Simulation summary

At the r2SCAN level, Pd substituting for Pt (site 1 of 3) in Pt5Ni3Cu8 (C2/m) (1 in 15) shows an energy of substitution of 0.2 eV. According to r2SCAN, the (110) facet of Au2 Ga1 Sb1 (I-42d, tetragonal) (11.2-Å-thick slab) (remark: doubtful: it includes the strain energy of another functional's geometry) has a specific surface energy of 0.5 J/m^2.